Relaxed structures from a DFT study of CH3CH2OH adsorbed on Ir(111) precovered with 1.9 (EtCp) per nm²

They can include metastable forms and reference structures, such as a clean host or a free molecule. Learned potentials proposed many of the starting structures, and made any amorphous part.

A slab (C23H33Ir150O), relaxed in rev-vdW-DF2 with the first 100 atoms held:
207
Lattice="13.643 0 0 -6.8215 11.8152 0 0 0 30" pbc="T T F"
Ir 1.364 0.788 6
Ir 4.093 0.788 6
Ir 6.821 0.788 6
Ir 9.55 0.788 6
Ir 12.279 0.788 6
Ir 0 3.151 6
Ir 2.729 3.151 6
Ir 5.457 3.151 6
Ir 8.186 3.151 6
Ir 10.914 3.151 6
Ir -1.364 5.514 6
Ir 1.364 5.514 6
Ir 4.093 5.514 6
Ir 6.822 5.514 6
Ir 9.55 5.514 6
Ir -2.729 7.877 6
Ir 0 7.877 6
Ir 2.729 7.877 6
Ir 5.457 7.877 6
Ir 8.186 7.877 6
Ir -4.093 10.24 6
Ir -1.364 10.24 6
Ir 1.364 10.24 6
Ir 4.093 10.24 6
Ir 6.822 10.24 6
Ir 0 0 8.228
Ir 2.729 0 8.228
Ir 5.457 0 8.228
Ir 8.186 0 8.228
Ir 10.914 0 8.228
Ir -1.364 2.363 8.228
Ir 1.364 2.363 8.228
Ir 4.093 2.363 8.228
Ir 6.822 2.363 8.228
Ir 9.55 2.363 8.228
Ir -2.729 4.726 8.228
Ir 0 4.726 8.228
Ir 2.729 4.726 8.228
Ir 5.457 4.726 8.228
Ir 8.186 4.726 8.228
Ir -4.093 7.089 8.228
Ir -1.364 7.089 8.228
Ir 1.364 7.089 8.228
Ir 4.093 7.089 8.228
Ir 6.821 7.089 8.228
Ir -5.457 9.452 8.228
Ir -2.729 9.452 8.228
Ir 0 9.452 8.228
Ir 2.729 9.452 8.228
Ir 5.457 9.452 8.228
Ir 0 1.575 10.456
Ir 2.729 1.575 10.456
Ir 5.457 1.575 10.456
Ir 8.186 1.575 10.456
Ir 10.914 1.575 10.456
Ir -1.364 3.938 10.456
Ir 1.364 3.938 10.456
Ir 4.093 3.938 10.456
Ir 6.822 3.938 10.456
Ir 9.55 3.938 10.456
Ir -2.729 6.301 10.456
Ir 0 6.301 10.456
Ir 2.729 6.301 10.456
Ir 5.457 6.301 10.456
Ir 8.186 6.301 10.456
Ir -4.093 8.665 10.456
Ir -1.364 8.665 10.456
Ir 1.364 8.665 10.456
Ir 4.093 8.665 10.456
Ir 6.821 8.665 10.456
Ir -5.457 11.027 10.456
Ir -2.729 11.027 10.456
Ir 0 11.027 10.456
Ir 2.729 11.027 10.456
Ir 5.457 11.027 10.456
Ir 1.364 0.788 12.684
Ir 4.093 0.788 12.684
Ir 6.821 0.788 12.684
Ir 9.55 0.788 12.684
Ir 12.279 0.788 12.684
Ir 0 3.151 12.684
Ir 2.729 3.151 12.684
Ir 5.457 3.151 12.684
Ir 8.186 3.151 12.684
Ir 10.914 3.151 12.684
Ir -1.364 5.514 12.684
Ir 1.364 5.514 12.684
Ir 4.093 5.514 12.684
Ir 6.822 5.514 12.684
Ir 9.55 5.514 12.684
Ir -2.729 7.877 12.684
Ir 0 7.877 12.684
Ir 2.729 7.877 12.684
Ir 5.457 7.877 12.684
Ir 8.186 7.877 12.684
Ir -4.093 10.24 12.684
Ir -1.364 10.24 12.684
Ir 1.364 10.24 12.684
Ir 4.093 10.24 12.684
Ir 6.822 10.24 12.684
Ir 2.723 0.001 14.896
Ir 5.46 0.011 14.901
Ir 8.193 0.014 14.912
Ir 13.64 0.003 14.91
Ir -1.345 2.353 14.913
Ir 1.351 2.361 14.914
Ir 4.1 2.36 14.906
Ir 6.826 2.364 14.916
Ir 9.537 2.355 14.913
Ir -2.727 4.722 14.894
Ir 0.011 4.731 14.895
Ir 2.736 4.745 14.918
Ir 5.471 4.72 14.909
Ir 8.173 4.717 14.9
Ir -4.093 7.088 14.89
Ir -1.349 7.088 14.895
Ir 1.371 7.092 14.917
Ir 4.078 7.082 14.909
Ir 6.818 7.088 14.894
Ir 2.722 9.443 14.908
Ir -5.461 9.463 14.897
Ir -2.726 9.455 14.891
Ir 0.016 9.452 14.915
Ir 5.448 9.468 14.921
Ir 4.106 11.809 14.906
Ir 10.9 1.586 17.045
Ir 9.585 3.963 17.045
Ir 2.746 1.587 17.052
Ir 1.363 3.925 17.055
Ir 4.085 3.947 17.052
Ir -1.375 3.958 17.063
Ir -2.736 6.303 17.072
Ir 5.474 6.309 17.069
Ir 8.187 6.328 17.076
Ir 6.826 8.627 17.055
Ir -4.085 8.657 17.073
Ir -1.402 8.679 17.051
Ir 4.108 8.666 17.058
Ir -5.433 11.01 17.135
Ir -2.734 11.017 17.067
Ir -0.003 11.014 17.054
Ir 2.727 11.033 17.062
Ir 5.421 1.559 17.177
Ir -0.024 6.287 17.152
Ir 0.002 1.601 17.297
Ir 8.197 1.554 17.278
Ir 6.818 3.965 17.265
Ir 2.735 6.278 17.315
Ir 1.349 8.689 17.263
Ir 5.444 11.014 17.277
C 5.926 1.863 19.235
C 0.477 6.599 19.203
C -5.919 11.277 19.186
C 0.718 0.941 19.28
C 7.319 1.293 19.277
C 8.294 2.349 19.314
C 6.157 3.354 19.255
C 7.564 3.645 19.306
C 1.869 6.037 19.336
C 2.808 7.131 19.335
C 0.647 8.083 19.265
C 2.047 8.41 19.311
C 6.339 10.717 19.27
C 5.389 11.794 19.325
C -0.682 1.276 19.365
H -2.892 5.306 19.461
H -2.53 11.272 19.511
H 1.518 3.936 19.612
H 7.505 0.297 19.683
H 1.506 1.581 19.686
H 5.398 4.019 19.673
H 8 4.541 19.746
H -0.142 8.732 19.651
H 2.452 9.325 19.747
H 6.153 9.716 19.664
H 9.283 2.264 19.766
H 11.398 2.683 19.824
H -0.309 6.161 19.833
H 3.802 7.067 19.784
H -5.145 10.816 19.812
H 4.396 11.71 19.773
H -0.627 3.346 19.933
H -2.517 7.942 19.938
H 3.163 4.456 19.976
H 3.968 1.883 20.1
C 2.106 4.75 20.084
H 9.037 6.603 20.113
C -1.221 2.445 20.154
C 4.936 1.39 20.299
O -3.03 5.264 20.439
C -2.095 11.702 20.436
H -1.154 11.164 20.631
C 9.866 6.422 20.828
C -2.914 7.672 20.93
H 5.293 1.787 21.273
H -3.51 8.525 21.297
H -2.784 11.481 21.266
C 1.728 4.871 21.566
H -2.073 7.508 21.622
C -1.213 2.169 21.663
H 0.658 5.09 21.693
H 9.421 6.177 21.807
H 11.819 1.288 21.915
H -0.191 1.984 22.029
H 1.944 3.931 22.096
H 2.301 5.675 22.053
H -1.625 3.035 22.203

A slab (C23H33Ir150O), relaxed in rev-vdW-DF2 with the first 100 atoms held:
207
Lattice="13.643 0 0 -6.8215 11.8152 0 0 0 30" pbc="T T F"
Ir 1.364 0.788 6
Ir 4.093 0.788 6
Ir 6.821 0.788 6
Ir 9.55 0.788 6
Ir 12.279 0.788 6
Ir 0 3.151 6
Ir 2.729 3.151 6
Ir 5.457 3.151 6
Ir 8.186 3.151 6
Ir 10.914 3.151 6
Ir -1.364 5.514 6
Ir 1.364 5.514 6
Ir 4.093 5.514 6
Ir 6.822 5.514 6
Ir 9.55 5.514 6
Ir -2.729 7.877 6
Ir 0 7.877 6
Ir 2.729 7.877 6
Ir 5.457 7.877 6
Ir 8.186 7.877 6
Ir -4.093 10.24 6
Ir -1.364 10.24 6
Ir 1.364 10.24 6
Ir 4.093 10.24 6
Ir 6.822 10.24 6
Ir 0 0 8.228
Ir 2.729 0 8.228
Ir 5.457 0 8.228
Ir 8.186 0 8.228
Ir 10.914 0 8.228
Ir -1.364 2.363 8.228
Ir 1.364 2.363 8.228
Ir 4.093 2.363 8.228
Ir 6.822 2.363 8.228
Ir 9.55 2.363 8.228
Ir -2.729 4.726 8.228
Ir 0 4.726 8.228
Ir 2.729 4.726 8.228
Ir 5.457 4.726 8.228
Ir 8.186 4.726 8.228
Ir -4.093 7.089 8.228
Ir -1.364 7.089 8.228
Ir 1.364 7.089 8.228
Ir 4.093 7.089 8.228
Ir 6.821 7.089 8.228
Ir -5.457 9.452 8.228
Ir -2.729 9.452 8.228
Ir 0 9.452 8.228
Ir 2.729 9.452 8.228
Ir 5.457 9.452 8.228
Ir 0 1.575 10.456
Ir 2.729 1.575 10.456
Ir 5.457 1.575 10.456
Ir 8.186 1.575 10.456
Ir 10.914 1.575 10.456
Ir -1.364 3.938 10.456
Ir 1.364 3.938 10.456
Ir 4.093 3.938 10.456
Ir 6.822 3.938 10.456
Ir 9.55 3.938 10.456
Ir -2.729 6.301 10.456
Ir 0 6.301 10.456
Ir 2.729 6.301 10.456
Ir 5.457 6.301 10.456
Ir 8.186 6.301 10.456
Ir -4.093 8.665 10.456
Ir -1.364 8.665 10.456
Ir 1.364 8.665 10.456
Ir 4.093 8.665 10.456
Ir 6.821 8.665 10.456
Ir -5.457 11.027 10.456
Ir -2.729 11.027 10.456
Ir 0 11.027 10.456
Ir 2.729 11.027 10.456
Ir 5.457 11.027 10.456
Ir 1.364 0.788 12.684
Ir 4.093 0.788 12.684
Ir 6.821 0.788 12.684
Ir 9.55 0.788 12.684
Ir 12.279 0.788 12.684
Ir 0 3.151 12.684
Ir 2.729 3.151 12.684
Ir 5.457 3.151 12.684
Ir 8.186 3.151 12.684
Ir 10.914 3.151 12.684
Ir -1.364 5.514 12.684
Ir 1.364 5.514 12.684
Ir 4.093 5.514 12.684
Ir 6.822 5.514 12.684
Ir 9.55 5.514 12.684
Ir -2.729 7.877 12.684
Ir 0 7.877 12.684
Ir 2.729 7.877 12.684
Ir 5.457 7.877 12.684
Ir 8.186 7.877 12.684
Ir -4.093 10.24 12.684
Ir -1.364 10.24 12.684
Ir 1.364 10.24 12.684
Ir 4.093 10.24 12.684
Ir 6.822 10.24 12.684
Ir 5.458 0 14.912
Ir 10.914 -0.001 14.915
Ir 1.362 2.364 14.903
Ir 4.11 2.352 14.904
Ir 6.81 2.352 14.916
Ir 9.565 2.351 14.92
Ir 12.262 2.351 14.903
Ir -2.721 4.722 14.884
Ir 0.004 4.746 14.903
Ir 5.454 4.721 14.884
Ir 8.186 4.721 14.891
Ir 2.727 4.751 14.906
Ir -4.091 7.092 14.887
Ir -1.349 7.086 14.912
Ir 1.363 7.09 14.916
Ir 4.072 7.082 14.919
Ir 6.817 7.09 14.893
Ir -5.456 9.457 14.884
Ir -2.724 9.468 14.917
Ir 0.006 9.457 14.92
Ir 2.725 9.454 14.92
Ir 5.454 9.469 14.918
Ir -4.072 11.804 14.906
Ir 1.365 11.808 14.92
Ir 6.802 11.807 14.902
Ir 0.031 1.59 17.044
Ir 2.7 1.595 17.042
Ir 8.19 1.617 17.043
Ir 1.362 3.906 17.046
Ir -1.403 8.645 17.041
Ir 4.128 8.637 17.046
Ir 4.11 3.949 17.057
Ir -1.384 3.951 17.063
Ir 6.826 3.967 17.075
Ir 9.55 3.964 17.075
Ir -2.753 6.291 17.067
Ir 5.477 6.291 17.072
Ir 8.181 6.301 17.091
Ir -4.117 8.649 17.077
Ir 6.842 8.65 17.073
Ir 1.365 8.664 17.13
Ir -5.461 11.004 17.056
Ir 0.001 11.027 17.131
Ir 2.726 11.03 17.133
Ir 5.457 1.611 17.275
Ir 10.914 1.614 17.301
Ir -0.032 6.287 17.272
Ir 2.761 6.278 17.333
Ir -2.764 11.009 17.299
Ir 5.484 11.009 17.277
C 1.329 8.122 19.183
C -0.478 11.32 19.183
C 3.215 11.303 19.186
C 6.144 0.986 19.267
C 10.244 0.967 19.286
C 4.737 1.278 19.313
C 0.582 5.851 19.319
C 0.141 7.217 19.262
C 2.51 7.209 19.303
C -1.856 10.745 19.28
C 4.593 10.723 19.267
C 5.56 11.786 19.317
C 11.65 1.277 19.364
H -2.874 5.638 19.442
C 2.08 5.836 19.401
C -2.839 11.799 19.355
H 6.91 1.65 19.673
H 9.48 1.625 19.708
H 4.818 4.942 19.674
H -0.822 7.54 19.666
H 3.455 7.563 19.72
H 4.777 9.724 19.668
H -2.03 9.752 19.702
H 2.016 0.689 19.835
H 4.321 2.182 19.761
H -0.404 2.645 19.811
H 2.547 3.785 19.816
H -0.008 5.055 19.777
H 1.323 9.011 19.827
H 0.29 10.884 19.834
H 2.451 10.861 19.837
H 6.551 11.685 19.762
H -3.88 8.18 19.867
H -4.616 10.746 19.935
H 11.612 3.334 19.985
H 8.691 5.941 20.095
C 12.214 2.428 20.161
C -4.116 11.703 20.157
C 2.723 4.777 20.271
O -2.909 5.658 20.43
C 4.202 4.965 20.588
C 9.484 6.249 20.805
C -4.081 7.766 20.872
H 4.389 5.925 21.095
H 2.148 4.779 21.219
H 8.607 8.192 21.223
H 4.557 4.167 21.258
H -3.28 8.084 21.558
C 2.981 0.006 21.663
C 12.231 2.111 21.663
H 9.231 5.83 21.792
H 3.467 0.963 21.908
H 12.855 1.232 21.887
H 11.214 1.909 22.034
H -3.183 11.009 22.009
H -1.012 2.966 22.228
H -4.779 11.764 22.235

A slab (C23H33Ir150O), relaxed in rev-vdW-DF2 with the first 100 atoms held:
207
Lattice="13.643 0 0 -6.8215 11.8152 0 0 0 30" pbc="T T F"
Ir 1.364 0.788 6
Ir 4.093 0.788 6
Ir 6.821 0.788 6
Ir 9.55 0.788 6
Ir 12.279 0.788 6
Ir 0 3.151 6
Ir 2.729 3.151 6
Ir 5.457 3.151 6
Ir 8.186 3.151 6
Ir 10.914 3.151 6
Ir -1.364 5.514 6
Ir 1.364 5.514 6
Ir 4.093 5.514 6
Ir 6.822 5.514 6
Ir 9.55 5.514 6
Ir -2.729 7.877 6
Ir 0 7.877 6
Ir 2.729 7.877 6
Ir 5.457 7.877 6
Ir 8.186 7.877 6
Ir -4.093 10.24 6
Ir -1.364 10.24 6
Ir 1.364 10.24 6
Ir 4.093 10.24 6
Ir 6.822 10.24 6
Ir 0 0 8.228
Ir 2.729 0 8.228
Ir 5.457 0 8.228
Ir 8.186 0 8.228
Ir 10.914 0 8.228
Ir -1.364 2.363 8.228
Ir 1.364 2.363 8.228
Ir 4.093 2.363 8.228
Ir 6.822 2.363 8.228
Ir 9.55 2.363 8.228
Ir -2.729 4.726 8.228
Ir 0 4.726 8.228
Ir 2.729 4.726 8.228
Ir 5.457 4.726 8.228
Ir 8.186 4.726 8.228
Ir -4.093 7.089 8.228
Ir -1.364 7.089 8.228
Ir 1.364 7.089 8.228
Ir 4.093 7.089 8.228
Ir 6.821 7.089 8.228
Ir -5.457 9.452 8.228
Ir -2.729 9.452 8.228
Ir 0 9.452 8.228
Ir 2.729 9.452 8.228
Ir 5.457 9.452 8.228
Ir 0 1.575 10.456
Ir 2.729 1.575 10.456
Ir 5.457 1.575 10.456
Ir 8.186 1.575 10.456
Ir 10.914 1.575 10.456
Ir -1.364 3.938 10.456
Ir 1.364 3.938 10.456
Ir 4.093 3.938 10.456
Ir 6.822 3.938 10.456
Ir 9.55 3.938 10.456
Ir -2.729 6.301 10.456
Ir 0 6.301 10.456
Ir 2.729 6.301 10.456
Ir 5.457 6.301 10.456
Ir 8.186 6.301 10.456
Ir -4.093 8.665 10.456
Ir -1.364 8.665 10.456
Ir 1.364 8.665 10.456
Ir 4.093 8.665 10.456
Ir 6.821 8.665 10.456
Ir -5.457 11.027 10.456
Ir -2.729 11.027 10.456
Ir 0 11.027 10.456
Ir 2.729 11.027 10.456
Ir 5.457 11.027 10.456
Ir 1.364 0.788 12.684
Ir 4.093 0.788 12.684
Ir 6.821 0.788 12.684
Ir 9.55 0.788 12.684
Ir 12.279 0.788 12.684
Ir 0 3.151 12.684
Ir 2.729 3.151 12.684
Ir 5.457 3.151 12.684
Ir 8.186 3.151 12.684
Ir 10.914 3.151 12.684
Ir -1.364 5.514 12.684
Ir 1.364 5.514 12.684
Ir 4.093 5.514 12.684
Ir 6.822 5.514 12.684
Ir 9.55 5.514 12.684
Ir -2.729 7.877 12.684
Ir 0 7.877 12.684
Ir 2.729 7.877 12.684
Ir 5.457 7.877 12.684
Ir 8.186 7.877 12.684
Ir -4.093 10.24 12.684
Ir -1.364 10.24 12.684
Ir 1.364 10.24 12.684
Ir 4.093 10.24 12.684
Ir 6.822 10.24 12.684
Ir 2.721 0.004 14.897
Ir 5.462 0.01 14.901
Ir 8.193 0.013 14.912
Ir 13.638 0.004 14.913
Ir -1.346 2.351 14.913
Ir 1.35 2.363 14.915
Ir 4.1 2.36 14.905
Ir 6.825 2.362 14.917
Ir 9.536 2.354 14.913
Ir -2.727 4.723 14.894
Ir 0.004 4.738 14.905
Ir 2.729 4.733 14.903
Ir 5.472 4.719 14.911
Ir 8.173 4.717 14.899
Ir -4.093 7.089 14.89
Ir -1.342 7.083 14.899
Ir 1.364 7.092 14.913
Ir 4.083 7.085 14.905
Ir 6.818 7.089 14.891
Ir 0.015 9.447 14.91
Ir 2.717 9.447 14.916
Ir -5.463 9.463 14.898
Ir -2.726 9.456 14.892
Ir 5.45 9.469 14.916
Ir 4.106 11.809 14.907
Ir 10.898 1.585 17.046
Ir 9.579 3.962 17.046
Ir -1.402 8.68 17.044
Ir 2.743 1.593 17.055
Ir 1.368 3.926 17.059
Ir -1.385 3.952 17.063
Ir 4.074 3.951 17.052
Ir -2.747 6.298 17.067
Ir 5.466 6.314 17.07
Ir 8.186 6.329 17.076
Ir 6.823 8.628 17.056
Ir -4.087 8.659 17.07
Ir 4.109 8.667 17.063
Ir -5.432 11.011 17.137
Ir -2.732 11.015 17.067
Ir -0.002 11.012 17.051
Ir 2.727 11.03 17.069
Ir 5.419 1.558 17.174
Ir 2.752 6.291 17.16
Ir 0.002 1.603 17.301
Ir 8.193 1.553 17.276
Ir 6.815 3.966 17.264
Ir -0.026 6.285 17.268
Ir 1.368 8.686 17.276
Ir 5.445 11.016 17.28
C 5.918 1.863 19.233
C 2.259 6.579 19.216
C -5.918 11.282 19.188
C 0.715 0.946 19.283
C 7.307 1.285 19.274
C 8.287 2.336 19.313
C 6.155 3.352 19.253
C 7.563 3.635 19.306
C 0.869 6.009 19.259
C -0.109 7.059 19.315
C 2.035 8.066 19.267
C 0.626 8.356 19.314
C 6.342 10.718 19.271
C 5.387 11.792 19.325
C -0.687 1.277 19.366
H -3.212 5.601 19.44
H -2.534 11.277 19.507
H 7.49 0.287 19.678
H 1.497 1.593 19.687
H 5.398 4.019 19.67
H 8.003 4.527 19.748
H 0.698 5.01 19.666
H 2.801 8.728 19.678
H 6.158 9.716 19.663
H 9.275 2.243 19.766
H 11.419 2.725 19.8
H -1.096 6.948 19.768
H 0.193 9.254 19.757
H -5.142 10.824 19.814
H 4.395 11.702 19.773
H -3.214 8.373 19.916
H -0.584 3.325 19.977
H 3.332 4.907 20.013
H 4.256 6.415 19.999
H 8.592 6.699 19.971
H 3.957 1.898 20.089
C -1.22 2.444 20.161
C 3.257 5.993 20.205
C 4.922 1.398 20.295
O 10.336 5.633 20.424
C -2.119 11.713 20.438
C 9.387 6.657 20.746
H -1.183 11.174 20.659
C -3.617 8.031 20.885
H -4.365 8.769 21.22
H 5.276 1.798 21.268
H -2.825 11.499 21.255
H -2.799 8.007 21.622
C 12.373 2.139 21.664
C 2.861 6.241 21.666
H 8.917 6.352 21.696
H 11.721 1.279 21.879
H 1.876 5.805 21.895
H 2.809 7.318 21.89
H -0.267 1.906 22.055
H -1.662 3.008 22.212
H 3.596 5.791 22.351

A slab (C23H33Ir150O), relaxed in rev-vdW-DF2 with the first 100 atoms held:
207
Lattice="13.643 0 0 -6.8215 11.8152 0 0 0 30" pbc="T T F"
Ir 1.364 0.788 6
Ir 4.093 0.788 6
Ir 6.821 0.788 6
Ir 9.55 0.788 6
Ir 12.279 0.788 6
Ir 0 3.151 6
Ir 2.729 3.151 6
Ir 5.457 3.151 6
Ir 8.186 3.151 6
Ir 10.914 3.151 6
Ir -1.364 5.514 6
Ir 1.364 5.514 6
Ir 4.093 5.514 6
Ir 6.822 5.514 6
Ir 9.55 5.514 6
Ir -2.729 7.877 6
Ir 0 7.877 6
Ir 2.729 7.877 6
Ir 5.457 7.877 6
Ir 8.186 7.877 6
Ir -4.093 10.24 6
Ir -1.364 10.24 6
Ir 1.364 10.24 6
Ir 4.093 10.24 6
Ir 6.822 10.24 6
Ir 0 0 8.228
Ir 2.729 0 8.228
Ir 5.457 0 8.228
Ir 8.186 0 8.228
Ir 10.914 0 8.228
Ir -1.364 2.363 8.228
Ir 1.364 2.363 8.228
Ir 4.093 2.363 8.228
Ir 6.822 2.363 8.228
Ir 9.55 2.363 8.228
Ir -2.729 4.726 8.228
Ir 0 4.726 8.228
Ir 2.729 4.726 8.228
Ir 5.457 4.726 8.228
Ir 8.186 4.726 8.228
Ir -4.093 7.089 8.228
Ir -1.364 7.089 8.228
Ir 1.364 7.089 8.228
Ir 4.093 7.089 8.228
Ir 6.821 7.089 8.228
Ir -5.457 9.452 8.228
Ir -2.729 9.452 8.228
Ir 0 9.452 8.228
Ir 2.729 9.452 8.228
Ir 5.457 9.452 8.228
Ir 0 1.575 10.456
Ir 2.729 1.575 10.456
Ir 5.457 1.575 10.456
Ir 8.186 1.575 10.456
Ir 10.914 1.575 10.456
Ir -1.364 3.938 10.456
Ir 1.364 3.938 10.456
Ir 4.093 3.938 10.456
Ir 6.822 3.938 10.456
Ir 9.55 3.938 10.456
Ir -2.729 6.301 10.456
Ir 0 6.301 10.456
Ir 2.729 6.301 10.456
Ir 5.457 6.301 10.456
Ir 8.186 6.301 10.456
Ir -4.093 8.665 10.456
Ir -1.364 8.665 10.456
Ir 1.364 8.665 10.456
Ir 4.093 8.665 10.456
Ir 6.821 8.665 10.456
Ir -5.457 11.027 10.456
Ir -2.729 11.027 10.456
Ir 0 11.027 10.456
Ir 2.729 11.027 10.456
Ir 5.457 11.027 10.456
Ir 1.364 0.788 12.684
Ir 4.093 0.788 12.684
Ir 6.821 0.788 12.684
Ir 9.55 0.788 12.684
Ir 12.279 0.788 12.684
Ir 0 3.151 12.684
Ir 2.729 3.151 12.684
Ir 5.457 3.151 12.684
Ir 8.186 3.151 12.684
Ir 10.914 3.151 12.684
Ir -1.364 5.514 12.684
Ir 1.364 5.514 12.684
Ir 4.093 5.514 12.684
Ir 6.822 5.514 12.684
Ir 9.55 5.514 12.684
Ir -2.729 7.877 12.684
Ir 0 7.877 12.684
Ir 2.729 7.877 12.684
Ir 5.457 7.877 12.684
Ir 8.186 7.877 12.684
Ir -4.093 10.24 12.684
Ir -1.364 10.24 12.684
Ir 1.364 10.24 12.684
Ir 4.093 10.24 12.684
Ir 6.822 10.24 12.684
Ir 0.005 0.001 14.9
Ir 2.732 0.004 14.913
Ir 8.189 0.008 14.903
Ir 10.919 0.021 14.92
Ir 1.38 2.361 14.915
Ir 4.082 2.357 14.912
Ir 6.824 2.36 14.905
Ir 9.554 2.363 14.916
Ir 12.265 2.354 14.911
Ir 0 4.723 14.894
Ir 2.736 4.736 14.898
Ir 5.457 4.737 14.905
Ir 8.195 4.723 14.899
Ir 10.901 4.71 14.902
Ir -4.094 7.088 14.889
Ir -1.364 7.089 14.893
Ir 1.383 7.078 14.908
Ir 4.097 7.085 14.915
Ir 6.804 7.075 14.917
Ir 2.737 9.448 14.903
Ir 5.454 9.448 14.902
Ir -5.455 9.462 14.901
Ir -2.725 9.477 14.914
Ir 0.003 9.455 14.89
Ir -1.377 11.811 14.9
Ir 5.479 1.586 17.047
Ir 4.098 3.929 17.045
Ir 6.81 3.946 17.045
Ir -0.018 1.585 17.053
Ir -1.337 3.958 17.051
Ir 1.342 3.95 17.067
Ir -2.726 6.322 17.072
Ir -0.019 6.295 17.08
Ir 8.207 6.312 17.064
Ir -4.086 8.632 17.052
Ir -1.35 8.655 17.072
Ir 1.334 8.679 17.053
Ir 6.844 8.679 17.055
Ir 0.006 11.008 17.069
Ir 2.72 11.002 17.057
Ir 5.469 11.027 17.07
Ir 8.168 1.548 17.154
Ir 9.539 3.967 17.246
Ir 4.104 8.688 17.154
Ir -5.467 11.008 17.152
Ir 2.717 1.602 17.262
Ir 10.929 1.552 17.324
Ir 2.698 6.302 17.26
Ir 5.491 6.309 17.301
Ir -2.712 10.998 17.317
C 8.679 1.853 19.195
C 4.112 8.078 19.197
C -4.961 11.316 19.196
C 4.185 0.043 19.336
C 2.02 0.985 19.256
C 3.418 1.319 19.307
C 10.986 2.458 19.332
C 8.805 3.34 19.251
C 10.19 3.712 19.307
C 3.313 5.82 19.303
C 4.8 5.791 19.318
C 5.291 7.147 19.322
C 2.905 7.199 19.259
C -3.568 10.758 19.35
C 10.088 1.33 19.351
H -1.351 8.963 19.547
H 5.459 11.244 19.538
H 1.229 1.627 19.646
H 7.995 3.971 19.621
H -0.975 5.773 19.556
H 1.953 7.569 19.645
H -3.89 8.644 19.594
H 3.819 2.235 19.746
H 2.721 5.015 19.737
H 6.87 8.555 19.695
H 2.952 11.049 19.696
H 7.915 1.393 19.838
H 11.985 2.446 19.77
H 10.575 4.627 19.758
H 5.346 4.955 19.761
H 4.113 8.963 19.844
H -5.731 10.876 19.846
H -1.639 11.808 19.776
H 7.348 6.867 19.881
H 0.714 3.829 20.02
C 6.524 7.574 20.08
C -3.386 9.477 20.131
C 10.302 0.083 20.177
O -1.2 5.703 20.514
C -1.956 9.084 20.468
C 4.927 11.523 20.47
H 12.301 0.541 20.933
H 0.783 6.184 20.963
H -1.929 8.12 20.993
H 9.772 0.26 21.134
C 0.508 4.035 21.086
H -3.962 9.609 21.07
H -1.461 9.846 21.091
H 4.977 10.667 21.159
C -0.003 5.461 21.252
H -0.245 3.313 21.438
C 6.255 7.665 21.588
H 1.434 3.877 21.663
H 5.441 8.371 21.812
H 5.968 6.683 21.995
H 7.155 8.005 22.121
H -0.254 5.658 22.306
